Compound  Space group  Case  Method  Density of states N(E) averaged over approximately EF ± 0.4 eV [states/eV per atom]
IrIn3  P4_2/mnm, tetragonal  Tl on the In site (2-fold site), 1 in every 24 substituted  DFT-PBEsol  0.313
LaZn3Si  I4mm, tetragonal  -  DFT (r2SCAN)  0.275